r²SCAN+rVV10 predicts that an inhibitor layer of pentanenitrile (bound by BuCN → C5H8N* + ½ H2) on bare W(110) (1.48 nm² cell, 0.7 molecules per nm²) has a mean length of the C-W bonds to the surface of 2.36 Å, a mean length of the N-W bonds to the surface of 2.12 Å, a mean Bader charge of a molecule's largest adsorbed fragment of -1.88 e and a change in the cell's dipole moment from the uninhibited surface (positive if its positive end points outward) of 0.59 e Å.